At the HSE06 level, nitrogen substituting for oxygen together with added hydrogen near the amorphous HfO2/amorphous In2O3 interface (0.6 Å from interface 1 on the amorphous In2O3 side) (remark: one site in one model; the glass itself may hold the carrier; the passivant doesn't stay bonded at the defect; includes a wider rearrangement of the stack; an unsure charge correction; its depth differs with its charge; this method missed its lab check) shows a (+6/0) charge transition level above the VBM of amorphous In2O3 of 1.98 eV.